First-principles data

| Crystal | Space group | System | Functional | Result |
|---|---|---|---|---|
| Zr7C2N5 | C2/m | neutral H interstitial, 42-atom cell, from the pure elements | PBEsol | formation enthalpy 0.94 eV |
| Al3InSbTe3 | Immm | - | r2SCAN | average distance from Al to its 6 nearest neighbors 2.943 angstrom |
| V4W | R-3m | - | mTASK | mean density of states in a window of roughly ±0.2 eV centred on EF 1.340 states/eV per atom |
| Pt7AlGe2 | I4/mmm | (100) facet, slab thickness = 6.0 Å | PBEsol | workfunction 5.09 eV |